At the PBEsol level, TaVIr2O8 (Immm) (remark: without LO-TO splitting) shows a top zone-centre optical mode of 802 1/cm.